First-principles data

1. rutile-phase TiO2 with 1 substitutional Sn on the Ti sublattice per 8-formula-unit supercell, (110) film clamped to the lattice of IrO2, space group P1, the ideal rutile cell's axes a ≤ b, single domain at 0 K and fixed strain: r2SCAN+rVV10 with PBEsol's Born charges and ε∞ (remark: this method missed its lab check; the cell is polar, so this may be a frozen ferroelectric's response; undoped rutile TiO2 comes out much too soft) smallest principal value of the zero-frequency dielectric tensor 115, middle eigenvalue of the static dielectric tensor 153, largest principal static dielectric constant 820
2. RP-structured Sr4Ti3O10, (001) film clamped to the lattice of SrMoO3, space group Aea2, the ideal Ruddlesden-Popper cell's axes a ≤ b, single domain at 0 K and fixed strain: LDA (remark: the same calculation in r2SCAN+rVV10 missed its lab check; the cell is polar, so this may be a frozen ferroelectric's response) smallest principal value of the zero-frequency dielectric tensor 29.1, middle eigenvalue of the static dielectric tensor 106, largest principal static dielectric constant 145
3. perovskite SrTiO3 with 2 Na for Sr and 1 O vacancy in 4 formula units, lowest arrangement found, stress-free, space group Cm, pseudocubic axes a ≤ b ≤ c, single domain at 0 K and fixed strain: PBEsol (remark: the same calculation in r2SCAN+rVV10 missed its lab check; omits the quantum motion that keeps real SrTiO3 non-polar) smallest principal value of the zero-frequency dielectric tensor 19.5, middle eigenvalue of the static dielectric tensor 20.7, largest principal static dielectric constant 44.9
4. TiO2 with a rutile-type crystal structure, monodomain P1 film, (101) orientation, epitaxially clamped to WO2, axes of the rutile aristotype, constant-strain response at 0 K: PBEsol (remark: the same calculation in r2SCAN+rVV10 missed its lab check; undoped rutile TiO2 comes out much too soft) smallest principal value of the zero-frequency dielectric tensor 62.5, middle eigenvalue of the static dielectric tensor 77.3, largest principal static dielectric constant 155
5. perovskite polymorph of NaTaO3, epitaxial (001) film at +1% misfit strain, P21/m symmetry, apc ≤ bpc, single-domain state at 0 K, strain held fixed: PBEsol (remark: the same calculation in r2SCAN+rVV10 missed its lab check; a very soft mode makes the permittivity uncertain normal to the film; the soft mode is very sensitive to the pseudopotentials) smallest principal value of the zero-frequency dielectric tensor 120, middle eigenvalue of the static dielectric tensor 510, largest principal static dielectric constant 1520
6. anatase modification of TiO2, film with -3% biaxial strain in the (101) plane, C2/m symmetry, ideal anatase crystal frame, single-domain state at constant strain and 0 K: PBEsol (remark: the same calculation in r2SCAN+rVV10 missed its lab check) smallest principal value of the zero-frequency dielectric tensor 23.4, middle eigenvalue of the static dielectric tensor 38.4, largest principal static dielectric constant 68.1
7. perovskite CaTiO3 with 1 V_Ca + 1 V_O per 8 f.u., most favorable arrangement found, cell and ions relaxed, space group Pm, pseudo-cubic axes with a ≤ b ≤ c, monodomain fixed-strain response at 0 K: LDA (remark: the same calculation in r2SCAN+rVV10 missed its lab check; functionals disagree over twofold along one direction; functionals give different space groups; the cell is polar, so this may be a frozen ferroelectric's response; r2SCAN+rVV10 overestimates undoped CaTiO3's permittivity) smallest principal value of the zero-frequency dielectric tensor 45.3, middle eigenvalue of the static dielectric tensor 70.7, largest principal static dielectric constant 254
8. Sr-site co-substituted SrTiO3 perovskite (1 La + 1 Li, 8-f.u. cell), lowest arrangement found, stress-free, space group Amm2, pseudocubic axes a ≤ b ≤ c, single domain at 0 K and fixed strain: PBEsol (remark: the same calculation in r2SCAN+rVV10 missed its lab check; the cell is polar, so this may be a frozen ferroelectric's response; omits the quantum motion that keeps real SrTiO3 non-polar) smallest principal value of the zero-frequency dielectric tensor 48.4, middle eigenvalue of the static dielectric tensor 84.9, largest principal static dielectric constant 170
9. rutile TiO2 with 1 Sn for Ti in 8 formula units, (110) film at +2% biaxial strain, space group Cm, the ideal rutile cell's axes a ≤ b, single domain at 0 K and fixed strain: r2SCAN+rVV10 with PBEsol's Born charges and ε∞ (remark: this method missed its lab check; the cell is polar, so this may be a frozen ferroelectric's response; undoped rutile TiO2 comes out much too soft) smallest principal value of the zero-frequency dielectric tensor 93.5, middle eigenvalue of the static dielectric tensor 135, largest principal static dielectric constant 490
10. TiO2/HfO2 superlattice (anatase structure, (001) orientation), 2 and 2 cation planes in turn, stress-free, space group P21/m, the ideal anatase cell's axes a ≤ b, single domain at 0 K and fixed strain: r2SCAN+rVV10 with PBEsol's Born charges and ε∞ (remark: this method missed its lab check) smallest principal value of the zero-frequency dielectric tensor 12.4, middle eigenvalue of the static dielectric tensor 27.1, largest principal static dielectric constant 46.0
11. Sr-site-substituted SrTiO3 in the perovskite structure (3 Ba per 4 f.u.), lowest arrangement found, (001) film at -1% biaxial strain, space group P4mm, pseudocubic axes a ≤ b, single domain at 0 K and fixed strain: LDA (remark: the same calculation in r2SCAN+rVV10 missed its lab check; functionals give different space groups; for one orientation of the dopants; the cell is polar, so this may be a frozen ferroelectric's response; omits the quantum motion that keeps real SrTiO3 non-polar) smallest principal value of the zero-frequency dielectric tensor 45.4, middle eigenvalue of the static dielectric tensor 316, largest principal static dielectric constant 316
12. rutile-phase TiO2 with 4 substitutional Te on the Ti sublattice per 8-formula-unit supercell, one quasi-random cell, stress-free, space group P1, the ideal rutile cell's axes a ≤ b, single domain at 0 K and fixed strain: PBEsol (remark: the same calculation in r2SCAN+rVV10 missed its lab check; functionals give different forms of the rutile cell; the cell is polar, so this may be a frozen ferroelectric's response; undoped rutile TiO2 comes out much too soft) smallest principal value of the zero-frequency dielectric tensor 21.4, middle eigenvalue of the static dielectric tensor 38.1, largest principal static dielectric constant 51.8
13. perovskite SrSnO3, (001) film at +1% biaxial strain, space group Pnma, pseudocubic axes a ≤ b, single domain at 0 K and fixed strain: PBEsol (remark: not checked against measurements) smallest principal value of the zero-frequency dielectric tensor 16.5, middle eigenvalue of the static dielectric tensor 17.5, largest principal static dielectric constant 19.0
14. Ti-site-substituted SrTiO3 in the perovskite structure (4 Hf per 8 f.u.), one quasi-random cell, stress-free, space group Cc, pseudocubic axes a ≤ b ≤ c, single domain at 0 K and fixed strain: PBEsol (remark: the same calculation in r2SCAN+rVV10 missed its lab check; the cell is polar, so this may be a frozen ferroelectric's response; omits the quantum motion that keeps real SrTiO3 non-polar) smallest principal value of the zero-frequency dielectric tensor 45.7, middle eigenvalue of the static dielectric tensor 55.8, largest principal static dielectric constant 77.8
15. Ti-site-substituted CaTiO3 in the perovskite structure (2 Sn per 8 f.u.), single stress-free SQS, space group P21, pseudocubic axes a ≤ b ≤ c, single-domain response at 0 K and constant strain: PBEsol (remark: the same calculation in r2SCAN+rVV10 missed its lab check; a very soft mode makes the permittivity uncertain along one axis; functionals disagree over twofold along one direction; r2SCAN+rVV10 overestimates undoped CaTiO3's permittivity) smallest principal value of the zero-frequency dielectric tensor 104, middle eigenvalue of the static dielectric tensor 109, largest principal static dielectric constant 1210
16. rutile-phase TiO2 with 2 substitutional Zr on the Ti sublattice per 8-formula-unit supercell, one quasi-random cell, stress-free, space group P1, the ideal rutile cell's axes a ≤ b, single domain at 0 K and fixed strain: LDA (remark: the same calculation in r2SCAN+rVV10 missed its lab check; a very soft mode makes the permittivity uncertain along one axis; the cell is polar, so this may be a frozen ferroelectric's response; undoped rutile TiO2 comes out much too soft) smallest principal value of the zero-frequency dielectric tensor 105, middle eigenvalue of the static dielectric tensor 206, largest principal static dielectric constant 253
17. rutile TiO2 with 1 Lu for Ti and 1 Ta for Ti in 8 formula units, lowest arrangement found, stress-free, space group Cm, the ideal rutile cell's axes a ≤ b, single domain at 0 K and fixed strain: LDA (remark: the same calculation in r2SCAN+rVV10 missed its lab check; functionals disagree over twofold along one direction; the cell is polar, so this may be a frozen ferroelectric's response; undoped rutile TiO2 comes out much too soft) smallest principal value of the zero-frequency dielectric tensor 103, middle eigenvalue of the static dielectric tensor 110, largest principal static dielectric constant 185
18. TiO2:Er,H (rutile, 1 Er_Ti + 1 H_i in 8 f.u.), configuration: lowest energy found, geometry: stress-free, space group: P1, axes: ideal rutile with a ≤ b, single domain, 0 K, fixed strain: r2SCAN+rVV10 with PBEsol's Born charges and ε∞ (remark: this method missed its lab check; the cell is polar, so this may be a frozen ferroelectric's response; undoped rutile TiO2 comes out much too soft) smallest principal value of the zero-frequency dielectric tensor 31.6, middle eigenvalue of the static dielectric tensor 73.3, largest principal static dielectric constant 105
19. rutile-phase TiO2 containing 2 In and 2 Ta in place of Ti atoms per 8 formula units, lowest arrangement found, stress-free, space group Ima2, the ideal rutile cell's axes a ≤ b, single domain at 0 K and fixed strain: PBEsol (remark: the same calculation in r2SCAN+rVV10 missed its lab check; undoped rutile TiO2 comes out much too soft) smallest principal value of the zero-frequency dielectric tensor 24.6, middle eigenvalue of the static dielectric tensor 96.7, largest principal static dielectric constant 172